First-principles data

DFT (r2SCAN) predicts that the (10-12) facet of Al$_{6}$Ga$_{2}$Co (space group P-62m) (spin polarisation off) has an E$_{surf}$ of 1.01 J/m^2. DFT (r2SCAN) gives the (0001) facet of PaCe$_{6}$O$_{12}$ (space group R-3) an E$_{surf}$ of 0.75 J/m^2. DFT (r2SCAN) gives the (20-1) facet of IrGeAs (space group P2$_{1}$/c) an E$_{surf}$ of 1.44 J/m^2. DFT (r2SCAN) predicts that the (114) facet of Ga$_{3}$RhYGe (space group I4/mmm) has an E$_{surf}$ of 0.77 J/m^2.